First-principles data

Q: What does r2SCAN+rVV10 give for bis(ethylbenzene)molybdenum adsorbed on a full inhibitor layer of butanethiol (bound by BuSH → C4H9* + S* + ½ H2; 2.7 per nm²), less one molecule per cell, on W (110), bare (1.48 nm² cell)?
A: The closest C···W contact, C of the molecule to W of the surface is 3.47 Å, the z(Mo, precursor) − z(top heavy atom, undisturbed layer) is 1.2 Å and the Bader charge of the adsorbate is 0.17 e.